First-principles data

Calculations on the reaction O-H* + Ru(EtCp)2 → O-Ru(EtCp)* + EtCpH (Ru(EtCp)2 = bis(ethylcyclopentadienyl)ruthenium) at a full inhibitor layer of acetic acid (bound by AcOH + OH* → C2H3O2* + H2O; 6.7 per nm²), less one molecule per cell, on amorphous HfO$_2$ with 6.7 OH/nm² (1.19 nm² supercell, gas pressure 10 Pa) with transition-state theory on rev-vdW-DF2//r²SCAN+rVV10 (remark: not checked against measurements; a surface atom is drawn up, over an unknown barrier; an unconfirmed saddle; one patch of a glass that a learned potential made; other bonds change too; with estimated vibrations) yield a log10 of the reverse rate constant in s⁻¹ (250 °C) of 8.0. With transition-state theory on rev-vdW-DF2//r²SCAN+rVV10, we obtain for the reaction nPrCOOH → C4H7O2* + H* (by C-H scission; nPrCOOH = butanoic acid) on W (110), bare (1.13 nm² supercell, gas pressure 10 Pa) (remark: this method missed its lab check on sticking probabilities) a log10 of the reverse rate constant in s⁻¹ (250 °C) of 6.6 and a log10 of the reaction probability per collision (250 °C) of 0.0. With transition-state theory on optB88-vdW//r²SCAN+rVV10, we obtain for the reaction O-H* + Si(nPr)Cl3 → O-Si(nPr)Cl2* + HCl (Si(nPr)Cl3 = trichloro(propyl)silane) on amorphous Al2O3 with 7.2 OH per nm² (1.11 nm² cell, gas at 10 Pa) (remark: r2SCAN+rVV10 missed its lab check on sticking probabilities; one patch of a glass that a learned potential made; other bonds change too; the slab has a lower form) a log10 of the reverse rate constant in s⁻¹ (250 °C) of 3.9 and a log10 of the reaction probability per collision (250 °C) of -0.1. With transition-state theory on r²SCAN+rVV10, we obtain for the reaction Ru(EtCp)(dmpd) → C14H19Ru* + H* (by C-H scission; Ru(EtCp)(dmpd) = (2,4-dimethylpentadienyl)(ethylcyclopentadienyl)ruthenium) on Ru (0001), bare (1.01 nm² supercell, gas pressure 10 Pa) (remark: this method missed its lab check on sticking probabilities; a lower path may exist) a log10 of the reverse rate constant in s⁻¹ (250 °C) of 4.8 and a log10 of the reaction probability per collision (250 °C) of 0.0. Calculations on the reaction Mo(CO)6 → Mo(CO)5* + CO* at a full inhibitor layer of 1,2,4-triazole (bound by triazole → C2H3N3*; 2.6 per nm²) on Mo (110), bare (1.54 nm² supercell, gas pressure 10 Pa) with transition-state theory on r²SCAN+rVV10 (remark: not checked against measurements; from a constrained structure, not a true saddle; other bonds change too; the inhibitors move aside, over an unknown barrier; the top may be a constrained point on the way into the layer; with estimated vibrations) yield a log10 of the reverse rate constant in s⁻¹ (250 °C) of -4.2. With transition-state theory on ωB97M-V//r²SCAN+rVV10, we obtain for the reaction NMe3 → C3H9N* (in which the surface's N-Si bond parts; NMe3 = trimethylamine) on non-crystalline Si$_3$N$_4$ with 4.3 surface NH$_2$ and 4.3 surface NH per square nanometer (1.16 nm² supercell, gas pressure 10 Pa) (remark: r2SCAN+rVV10 missed its lab check on sticking probabilities; its edge-sharing tetrahedra may be unusually reactive; one patch of a glass that a learned potential made; other bonds change too; the slab has a lower form) a log10 of the reverse rate constant in s⁻¹ (250 °C) of 2.7. With transition-state theory on rev-vdW-DF2//r²SCAN+rVV10, we obtain for the reaction MoF6 → MoF5* + F* at a full inhibitor layer of acetic acid (bound by AcOH → C2H3O2* + ½ H2; 5.6 per nm²) on bare TiN(100) (1.78 nm² cell, gas at 10 Pa) (remark: not checked against measurements; each molecule is taken to wait as the bound ion; from a constrained structure, not a true saddle; other bonds change too; the inhibitors move aside, over an unknown barrier; the top may be a constrained point on the way into the layer; with estimated vibrations) a log10 of the reverse rate constant in s⁻¹ (400 °C) of 1.6. Calculations on the reaction MoCl5 → MoCl4* + Cl* at a full inhibitor layer of acetic acid (bound by AcOH → C2H3O2* + ½ H2; 6.7 per nm²), less one molecule per cell, on bare Cu(111) (1.48 nm² cell, gas at 10 Pa) with transition-state theory on rev-vdW-DF2//r²SCAN+rVV10 (remark: not checked against measurements; from a constrained structure, not a true saddle; the inhibitors move aside, over an unknown barrier; the top may be a constrained point on the way into the layer; with estimated vibrations) yield a log10 of the reverse rate constant in s⁻¹ (400 °C) of 6.8. With transition-state theory on rev-vdW-DF2//r²SCAN+rVV10, we obtain for the reaction O-H* + Ru(EtCp)(dmpd) → O-Ru(EtCp)* + Hdmpd (Ru(EtCp)(dmpd) = (2,4-dimethylpentadienyl)(ethylcyclopentadienyl)ruthenium) at a full inhibitor layer of acetic acid (bound by AcOH + OH* → C2H3O2* + H2O; 3.4 per nm²) on amorphous SiO2 with 4.1 OH per nm² (1.45 nm² cell, gas at 10 Pa) (remark: not checked against measurements; from a constrained structure, not a true saddle; one patch of a glass that a learned potential made; the slab has a lower form; with estimated vibrations) a log10 of the reverse rate constant in s⁻¹ (250 °C) of 11.9 and a log10 of the reaction probability per collision (250 °C) of -16.3.